| Formula | Symmetry | Case | Theory | Result |
|---|---|---|---|---|
| Ta(110) coating on Ti2N(110) (anti-rutile structure) | - | - | r2SCAN+rVV10 | work of separation W_sep 3.87 J/m2; adhesion work (no more than twice the surface energy of the metal) 3.87 J/m2; contact angle 69.3 degrees; separation between the metal and substrate slabs 1.69 Å |
| Pt2B(0001) [P63/mmc]/Pd4S(100) [P-421c] stack | - | - | r2SCAN+rVV10 | work of separation W_sep 3.62 J/m2; shortest distance across the interface 2.73 Å; contact potential difference 0.565 eV |
| YB2C2 | P4/mbm | - | r²SCAN | ρ 4.38 g/cm^3; crystal binding energy relative to isolated atoms 6.88 eV/atom; DOS at the Fermi level 0.182 per eV per atom |
| LaScO3(100) [Pnma] on BaTiO3(11-20) [R3m] | - | - | r2SCAN+rVV10 with HSE06 band edges | Ev(LaScO3) - Ev(BaTiO3) -0.0395 eV; Ec(LaScO3) - Ec(BaTiO3) 2.13 eV |
| NaBr(100) [Fm-3m] on Na2HgO2(001) [I4/mmm] | - | - | r2SCAN+rVV10 with HSE06 band edges | Ev(NaBr) - Ev(Na2HgO2) -1.59 eV; Ec(NaBr) - Ec(Na2HgO2) 0.958 eV |
| P63/mmc Zn(0001) on Fm-3m MgO(100) | - | - | r2SCAN+rVV10 | shortest distance across the interface 2.22 Å; potential step due to the interface dipole 1.21 eV |
| In0.375Al0.625P0.9375Sb0.0625/ZnSe0.6875Te0.3125 on In0.3125Ga0.6875As(110) | - | - | HSE06+SOC | Ev(In0.375Al0.625P0.9375Sb0.0625) - Ev(ZnSe0.6875Te0.3125) 0.0905 eV; computed bandgap of In0.375Al0.625P0.9375Sb0.0625 1.83 eV; computed bandgap of ZnSe0.6875Te0.3125 1.86 eV |
| cubic Laves phase V2Hf | - | no spin | r²SCAN | formation energy 0.07 eV/atom |